r²SCAN+rVV10 gives LiHgVO4 (Cmcm) a formation energy from the elements of -1.94 eV atom⁻¹.

r2SCAN predicts that Ho2Co12Si7 (P-6) has a formation energy from the elements of -0.48 eV atom⁻¹.

r2SCAN gives ordered Ga0.2Al0.8Sb (Imm2) a formation energy from the elements of -0.26 eV atom⁻¹.

r2SCAN predicts that half-Heusler TaFeSb has a formation energy from the elements of -0.19 eV atom⁻¹.

HSE06+D3 predicts that Bi2Se3 (bismuth(III) selenide) (Pnma) has a formation energy from the elements of -0.42 eV atom⁻¹. Measurements on Bi2Se3 (R-3m) find a formation enthalpy of -33.45 kcal/mol (298 K, thermochemical measurement).

r²SCAN+rVV10 predicts that Cs2Hf3Se6 (C2/m) has a formation energy from the elements of -1.56 eV atom⁻¹.

HSE06 gives Y3ScO6 (Ia-3) a formation energy from the elements of -3.70 eV atom⁻¹.

r2SCAN predicts that Ni14AlSn (P4/mmm) has a formation energy from the elements of -0.10 eV atom⁻¹.

r2SCAN predicts that Ba3Ir (Pnma) has a formation energy from the elements of -0.14 eV atom⁻¹.

r2SCAN gives Ni3As2 (trinickel diarsenide) (Ibam) a formation energy from the elements of -0.27 eV atom⁻¹.

r2SCAN predicts that NiAs2O6 (P-31m) has a formation energy from the elements of -1.31 eV atom⁻¹.

r2SCAN gives Sc2CuSi2 (C2/m) a formation energy from the elements of -0.74 eV atom⁻¹.

r2SCAN gives BaHgS2 (Pmc21) a formation energy from the elements of -1.39 eV atom⁻¹.

r2SCAN predicts that MnCuZnGa (Pmmm) has a formation energy from the elements of -0.15 eV atom⁻¹.

r2SCAN gives CaPtGa (Pnma) a formation energy from the elements of -0.99 eV atom⁻¹.

vdW-DF-cx predicts that Ta3Si2 (P4/mbm) has a formation energy from the elements of -0.58 eV atom⁻¹.